gas-phase dissociation SiMe3(O2CH) → SiMe2(O2CH) + CH3; r²SCAN-D4//ωB97X-D3(BJ) (remark: not checked against measurements); BDE at 0 K 3.64 eV
Y-doped wurtzite AlN (8.33% of cations replaced), dopants in full columns along [0001], relaxed lattice, Al44Y4N48 simulation cell; r²SCAN+rVV10 (remark: not checked against measurements); cell parameter a 3.161 angstrom; cell length c 5.028 angstrom
gaseous GaCl2; PBE0-D3(BJ); μ 1.74 D; ε_HOMO -7.15 eV; theoretical HOMO-LUMO energy gap 2.98 eV; ZPE 5.3 kJ/mol; S⦵(298 K) 302 J/(mol K); harmonic IR peak position of the most intense band 412 cm-1
amorphous Si3N4 film surface with NH2 and NH site densities of 4.3 and 4.3 nm⁻², respectively, reaction N-H* + MoO2Cl2 → N-MoO2Cl* + HCl at a full inhibitor layer of 2,2,6,6-tetramethyl-3,5-heptanedione (enol) (bound by Hthd + NH2* → C11H19O2* + NH3; 1.7 per nm²), cell footprint 1.16 nm², gas pressure set to 10 Pa; transition-state theory on rev-vdW-DF2//r²SCAN+rVV10 (remark: not checked against measurements; from a constrained structure, not a true saddle; its edge-sharing tetrahedra may be unusually reactive; one patch of a glass that a learned potential made; the slab has a lower form; with estimated vibrations); Arrhenius activation energy referenced to the adsorbed state at 400 °C 1.74 eV; log k (base 10, k in s⁻¹) for the surface reaction from the adsorbed state at 400 °C -0.7; log10 of the reaction probability per surface collision at 400 °C -15.5
amorphous InGaO_x (In/Ga = 3/1), O atom (neighbours Ga at 1.83 Å (which has 4 O), In at 2.12 Å (5 O), In at 2.14 Å (6 O); 3.62 Å from the defect) at an O vacancy (charge 0; the missing O was bonded to 2 In and 1 Ga; nearest metals Ga at 1.6 Å, In at 2.0 Å, In at 2.6 Å, In at 2.9 Å and In at 3.7 Å); LAK ΔSCF on r²SCAN geometries (remark: not checked against measurements; a learned potential made the glass); ΔBE(O 1s) relative to the O mean in the defect-free film -0.02 eV
amorphous InGaZnO4 (cooled at 3 K/ps), O atom (bonded to 1 In, 1 Ga and 2 Zn; 3.17 Å from the defect) at interstitial H (charge -1; as a hydroxyl; nearest metals In at 2.5 Å, Zn at 2.6 Å, In at 2.6 Å, Ga at 2.8 Å and Zn at 2.8 Å); r2SCAN meta-GGA (remark: not checked against measurements; a learned potential made the glass; it may ionize in a larger cell; metals trap two of the electrons, and in HSE06 such forms are almost never as stable as charge +1; without the cell's charged background, about 0.2 eV higher per unit of positive charge; with the core hole its sign may differ); initial-state O 1s core-level binding energy shift relative to the O average in the defect-free film 0.59 eV; initial-state chemical shift of the O 1s XPS binding energy from the same atom's defect-free value 0.13 eV
amorphous Al2O3 with 7.2 OH per nm², C atom (in C3H9Si; bonded to 3 H and Si; one of 3 alike) of the adsorbed product of the step O-H* + SiMe3(NMe2) → O-SiMe3* + HNMe2, coverage 0.90 per nm²; r²SCAN ΔSCF on r²SCAN+rVV10 geometries (remark: its lab check passed, but had no case like this; one small patch, and a learned potential made the glass; the surface is metastable, as it has a lower form; the product may have lower forms); C 1s binding energy (referenced to the vacuum level of the adsorbate-free surface, calibrated to one measured line) 288.65 eV
wurtzite Ga0.75Sc0.25N with compensating vacancies on 2.08% of the cation sites and compensating vacancies on 2.08% of the N sites, stress-free, one quasi-random Ga35Sc12N47 cell, single domain; HSE06 hybrid DFT (remark: not checked against measurements); 33 component of the piezoelectric stress tensor e 1.34 C m⁻²; 31 component of the piezoelectric stress tensor e -0.36 C m⁻²; 15 component of the piezoelectric stress tensor e -0.24 C m⁻²; substrate-clamped piezoelectric coefficient (e31,f) -0.89 C m⁻²
NiSi in Pnma, free-standing 0.5 nm thick (010) film, 3 atomic layers; r2SCAN meta-GGA; DOS at E_F 0.357 states/(eV atom)
bare (100)-oriented MgO substrate, etch step *OH + *OH → *O + H2O(g) (H2O forming from OH and a neighbouring OH; once the site has reacted with 2 HBr), periodic slab with a lateral area of 1.41 nm²; RPBE//r²SCAN+rVV10 (remark: not checked against measurements); desorption energy E_des of the volatile product 0.71 eV
Al0.67Sc0.33N (wurtzite), In content 12.5% of cation sites, cell and ions relaxed to zero stress, single Al26Sc16In6N48 SQS cell; r²SCAN+rVV10; crystal volume per cation-sublattice site 24.18 Å³; axial ratio c/a 1.539; u_avg (wurtzite internal parameter) 0.3936
BN in F-43m, interstitial B, charge +2, spin 1/2, about C3v symmetry, nucleus: N with 5 B at 1.48 to 1.71 Å, 1.48 Å from the atom with the most spin, mean of 3 alike; r²SCAN on HSE06 geometries (remark: this charge is never the stable one); quadrupolar coupling constant C_Q for nitrogen-14 -1.12 MHz; spin density integrated over the atom's Voronoi cell 0.040 electrons
monoclinic HfO2 (P21/c), lattice-matched to the polar phase's (011) plane under 0% biaxial strain, in its own preferred orientation by energy; r2SCAN meta-GGA (remark: not checked against measurements); short lattice constant of the pseudocubic cell 5.092 angstrom; second-longest pseudocubic lattice parameter 5.247 angstrom; pseudocubic long-axis length 5.402 angstrom
AlCl3 adsorbed on fluorinated monoclinic ZrO2(001) with 7.5 bridging F per nm², adsorbed as the whole molecule, 0.93 per square nanometre; r²SCAN+rVV10; minimum Cl-Zr distance between adsorbate Cl and surface Zr 2.78 angstrom; minimum Al-O distance between adsorbate Al and surface O 1.77 angstrom; largest change in Al-Cl bond length on adsorption 0.152 angstrom
YRh3Si2 in Imma, r2SCAN structure, axes c < a < b; LAK; ρλ along the a axis at constant λ 21.3 ×10⁻¹⁶ Ω m²; b-axis ρ₀λ figure of merit in the constant-mean-free-path approximation 62.0 ×10⁻¹⁶ Ω m²; ρ₀λ product along c (constant mean free path approximation) 63.7 ×10⁻¹⁶ Ω m²; product of bulk resistivity and electron mean free path ρ_0λ (constant λ, conductivity averaged over directions) 38.1 ×10⁻¹⁶ Ω m²
A15 V3As in No. 223, after r2SCAN structural relaxation; DFT (PBEsol); mean Fermi velocity v_F 2.65 ×10⁵ m/s